Relaxed structures from a DFT study of these cases:
- rutile TiO2 with 1 Zn for Ti and 1 interstitial Zn in 16 formula units; lowest arrangement found, stress-free
- anatase TiO2 with 1 Zn for Ti and 1 interstitial Zn in 16 formula units; lowest arrangement found, stress-free

They can include metastable forms, forms that only their symmetry keeps from distorting, and reference structures, such as a clean host or a free molecule. Many lattices were held, and may come from another functional. Learned potentials proposed many of the starting structures, and made any amorphous part.

A crystal, started in the rutile structure (Ti15Zn2O32), loosely relaxed in PBEsol with the lattice free:
{"group": "Cm", "cell": {"a": 13.087, "b": 11.759, "c": 9.295, "beta": 134.03}, "sites": [["O", "2a", 0.1468, 0.5, 0.4954], ["O", "2a", 0.1474, 0, 0.9876], ["O", "2a", 0.1534, 0.5, 0.9978], ["O", "2a", 0.1672, 0, 0.5257], ["O", "2a", 0.329, 0.5, 0.9686], ["O", "2a", 0.3396, 0, 0.9935], ["O", "2a", 0.3428, 0.5, 0.5009], ["O", "2a", 0.3473, 0, 0.4973], ["O", "4b", 0.0809, 0.117, 0.1761], ["O", "4b", 0.0865, 0.3746, 0.6825], ["O", "4b", 0.0929, 0.1301, 0.6961], ["O", "4b", 0.0952, 0.3656, 0.2009], ["O", "4b", 0.1513, 0.2464, 0.5008], ["O", "4b", 0.1535, 0.2493, 0.0042], ["O", "4b", 0.3411, 0.2525, 0.9925], ["O", "4b", 0.3416, 0.2511, 0.4876], ["O", "4b", 0.3986, 0.37, 0.7932], ["O", "4b", 0.4011, 0.1254, 0.2994], ["O", "4b", 0.4057, 0.1331, 0.8035], ["O", "4b", 0.4115, 0.3829, 0.3141], ["Ti", "2a", 0.0001, 0, 0.5385], ["Ti", "2a", 0.4859, 0.5, 0.9446], ["Ti", "2a", 0.4897, 0, 0.4842], ["Ti", "4b", 0.0045, 0.2421, 0.0128], ["Ti", "4b", 0.2189, 0.3747, 0.9575], ["Ti", "4b", 0.2296, 0.3708, 0.4753], ["Ti", "4b", 0.2571, 0.127, 0.0023], ["Ti", "4b", 0.2756, 0.1268, 0.5417], ["Ti", "4b", 0.4875, 0.2574, 0.4786], ["Zn", "2a", 0.002, 0.5, 0.0068], ["Zn", "2a", 0.4998, 0.5, 0.2464]]}

A crystal, started in the rutile structure (32 O, 15 Ti and 2 Zn atoms), loosely relaxed in PBEsol with the lattice free:
49
Lattice="4.6748 4.6136 5.8773 4.6783 4.6222 -5.8867 -4.7247 4.672 -5.884" pbc="T T T"
O 0.81 8.382 -10.301
Ti 0.013 9.207 -8.845
O 1.368 10.683 -8.837
O 0.857 8.341 -7.367
Ti 2.222 6.928 -7.253
Ti -2.29 7.002 -7.31
O -3.253 6.043 -5.897
O 3.179 7.89 -5.892
O 1.438 10.646 -5.874
Ti -0.137 4.675 -5.784
O 1.421 6.043 -5.836
Ti 0.024 9.204 -5.775
O 0.885 3.659 -4.472
Ti 2.367 11.626 -4.469
O 3.833 5.546 -4.426
Ti 2.572 6.895 -4.405
O 5.514 8.355 -4.437
O 3.762 10.234 -4.422
O -0.861 5.539 -4.314
O 0.804 8.358 -4.329
Zn -0.02 6.95 -2.952
O -1.413 3.138 -2.865
O 3.239 3.245 -2.943
Ti -0.048 4.257 -2.921
O 1.59 5.968 -2.948
O 3.255 7.878 -2.94
Ti 4.665 9.404 -2.946
O 6.051 10.582 -2.845
O -0.861 5.544 -1.58
O 0.761 8.39 -1.567
Ti 2.577 6.841 -1.454
Ti 6.774 7.029 -1.47
O 5.519 8.327 -1.463
O 3.741 10.237 -1.475
O 0.904 3.668 -1.407
O 3.848 5.528 -1.448
Ti 0.01 4.82 -0.095
O 1.379 6.031 -0.143
O 3.224 7.973 -0.098
Ti 0.038 9.185 -0.06
O 3.235 3.206 0.043
O 7.9 7.829 -0.039
O 3.821 5.538 1.399
Zn 2.266 6.925 1.445
Ti 2.092 2.416 1.459
O 3.095 3.292 2.936
O 6.112 6.089 2.939
Ti 4.635 4.979 2.958
O 3.76 5.57 4.482

A crystal, started in the rutile structure (32 O, 15 Ti and 2 Zn atoms), loosely relaxed in PBEsol with the lattice free:
49
Lattice="4.7332 4.6817 5.8744 4.7378 4.6882 -5.8828 -4.6542 4.6095 -5.8794" pbc="T T T"
O 1 8.325 -10.395
Zn 0.24 9.368 -8.8
O 1.631 10.798 -8.816
Ti 2.224 6.976 -7.266
O 0.954 8.3 -7.246
O 3.323 7.976 -5.95
O 1.513 10.671 -5.96
Ti -4.461 4.772 -5.893
O -3.139 6.051 -5.891
O 1.563 6.076 -5.79
O 3.94 5.745 -4.51
O 0.774 3.655 -4.404
Zn 2.41 4.648 -4.38
O -0.878 5.572 -4.411
Ti 2.456 7.33 -4.431
O 5.665 8.427 -4.418
O 1.002 8.464 -4.406
O 3.843 10.157 -4.414
Ti 2.357 11.259 -4.41
O 3.139 3.226 -3.036
O 1.574 6.073 -3.03
O 6.203 10.722 -2.952
O -1.512 3.236 -2.935
Ti -0.233 4.526 -2.932
O 3.327 7.958 -2.885
Ti 4.841 9.316 -2.901
O 1.511 10.664 -2.879
Ti 2.333 6.897 -1.572
Ti 2.448 2.456 -1.525
O 0.898 3.741 -1.514
O -0.839 5.587 -1.463
O 0.941 8.361 -1.486
O 3.892 10.273 -1.494
O 3.767 5.649 -1.402
Ti 7.15 7.104 -1.399
O 5.644 8.442 -1.441
O 3.251 3.3 -0.025
Ti 0.112 4.631 -0.048
Ti 4.58 4.708 -0.047
O 1.464 6.026 -0.013
O 3.258 7.926 -0.008
Ti 4.521 9.223 -0.012
O 7.894 7.93 0.082
O 3.818 5.605 1.471
Ti 2.253 6.994 1.455
Ti 2.335 2.343 1.554
O 3.272 3.306 2.944
Ti 4.628 4.71 2.984
O 3.841 5.595 4.422

A crystal, started in the rutile structure (Ti15Zn2O32), relaxed in PBEsol with the lattice free:
{"group": "Cm", "cell": {"a": 13.109, "b": 11.761, "c": 9.227, "beta": 134.18}, "sites": [["O", "2a", 0.1526, 0, 0.0063], ["O", "2a", 0.1526, 0.5, 0.495], ["O", "2a", 0.1528, 0, 0.5055], ["O", "2a", 0.1746, 0.5, 0.0299], ["O", "2a", 0.3339, 0, 0.4767], ["O", "2a", 0.3378, 0, 0.9999], ["O", "2a", 0.3466, 0.5, 0.4949], ["O", "2a", 0.3484, 0.5, 0.997], ["O", "4b", 0.089, 0.3821, 0.6895], ["O", "4b", 0.0914, 0.1243, 0.1925], ["O", "4b", 0.0937, 0.1247, 0.697], ["O", "4b", 0.1039, 0.3601, 0.2118], ["O", "4b", 0.1565, 0.2533, 0.005], ["O", "4b", 0.1575, 0.2505, 0.5133], ["O", "4b", 0.3434, 0.2479, 0.9915], ["O", "4b", 0.3469, 0.2472, 0.4974], ["O", "4b", 0.4056, 0.1294, 0.3039], ["O", "4b", 0.4058, 0.127, 0.7986], ["O", "4b", 0.4061, 0.3747, 0.8051], ["O", "4b", 0.4115, 0.3741, 0.3126], ["Ti", "2a", 0.0029, 0, 0.508], ["Ti", "2a", 0.4934, 0.5, 0.9847], ["Ti", "2a", 0.4988, 0, 0.468], ["Ti", "4b", 0.0084, 0.257, 0.5199], ["Ti", "4b", 0.2268, 0.1264, 0.4681], ["Ti", "4b", 0.2455, 0.1256, 0.9955], ["Ti", "4b", 0.251, 0.371, 0.4914], ["Ti", "4b", 0.2731, 0.3734, 0.0329], ["Ti", "4b", 0.4932, 0.2417, 0.9802], ["Zn", "2a", 0.0121, 0.5, 0.0622], ["Zn", "2a", 0.4932, 0, 0.7635]]}

A crystal, started in the rutile structure (Ti15Zn2O32), relaxed in r2SCAN+rVV10 with the lattice free:
{"group": "Cm", "cell": {"a": 13.089, "b": 11.802, "c": 9.2, "beta": 134.18}, "sites": [["O", "2a", 0.1528, 0, 0.506], ["O", "2a", 0.1529, 0.5, 0.4955], ["O", "2a", 0.1532, 0, 0.0076], ["O", "2a", 0.1752, 0.5, 0.0314], ["O", "2a", 0.3335, 0, 0.476], ["O", "2a", 0.3373, 0, 0.9987], ["O", "2a", 0.3459, 0.5, 0.4932], ["O", "2a", 0.3482, 0.5, 0.9964], ["O", "4b", 0.0891, 0.3822, 0.6908], ["O", "4b", 0.0909, 0.1245, 0.1926], ["O", "4b", 0.0932, 0.1248, 0.6971], ["O", "4b", 0.1032, 0.3604, 0.2116], ["O", "4b", 0.1566, 0.2532, 0.0055], ["O", "4b", 0.1579, 0.2505, 0.5144], ["O", "4b", 0.3428, 0.248, 0.9902], ["O", "4b", 0.3467, 0.2471, 0.4967], ["O", "4b", 0.406, 0.1291, 0.3037], ["O", "4b", 0.4061, 0.1264, 0.799], ["O", "4b", 0.4063, 0.3748, 0.8045], ["O", "4b", 0.4119, 0.3738, 0.3125], ["Ti", "2a", 0.0021, 0, 0.5069], ["Ti", "2a", 0.4938, 0.5, 0.9849], ["Ti", "2a", 0.4988, 0, 0.4678], ["Ti", "4b", 0.0084, 0.2566, 0.5201], ["Ti", "4b", 0.2272, 0.1264, 0.4691], ["Ti", "4b", 0.246, 0.1255, 0.9959], ["Ti", "4b", 0.2513, 0.371, 0.492], ["Ti", "4b", 0.2723, 0.3735, 0.0312], ["Ti", "4b", 0.4935, 0.2416, 0.9807], ["Zn", "2a", 0.0121, 0.5, 0.0611], ["Zn", "2a", 0.4938, 0, 0.7635]]}

A crystal, started in the rutile structure (Ti15Zn2O32), relaxed in LDA with the lattice free:
{"group": "Cm", "cell": {"a": 12.984, "b": 11.681, "c": 9.115, "beta": 134.22}, "sites": [["O", "2a", 0.1527, 0.5, 0.4958], ["O", "2a", 0.1534, 0, 0.5061], ["O", "2a", 0.1538, 0, 0.008], ["O", "2a", 0.1746, 0.5, 0.0321], ["O", "2a", 0.3345, 0, 0.4751], ["O", "2a", 0.3387, 0, 0.9989], ["O", "2a", 0.3456, 0.5, 0.4924], ["O", "2a", 0.3474, 0.5, 0.9949], ["O", "4b", 0.0899, 0.3822, 0.6927], ["O", "4b", 0.0911, 0.1247, 0.1921], ["O", "4b", 0.0935, 0.1242, 0.6972], ["O", "4b", 0.1031, 0.3598, 0.2116], ["O", "4b", 0.1562, 0.2531, 0.005], ["O", "4b", 0.1579, 0.2505, 0.5146], ["O", "4b", 0.3429, 0.2482, 0.9895], ["O", "4b", 0.3468, 0.2473, 0.4964], ["O", "4b", 0.4047, 0.1272, 0.7953], ["O", "4b", 0.4059, 0.3751, 0.8034], ["O", "4b", 0.4061, 0.1296, 0.3037], ["O", "4b", 0.4116, 0.3734, 0.3114], ["Ti", "2a", 0.0008, 0, 0.5031], ["Ti", "2a", 0.4952, 0.5, 0.9886], ["Ti", "2a", 0.4975, 0, 0.4692], ["Ti", "4b", 0.0077, 0.2556, 0.5193], ["Ti", "4b", 0.2293, 0.127, 0.4727], ["Ti", "4b", 0.2461, 0.1251, 0.9958], ["Ti", "4b", 0.2524, 0.3719, 0.4954], ["Ti", "4b", 0.2696, 0.3732, 0.0267], ["Ti", "4b", 0.4939, 0.2421, 0.9823], ["Zn", "2a", 0.0145, 0.5, 0.0653], ["Zn", "2a", 0.4925, 0, 0.7646]]}
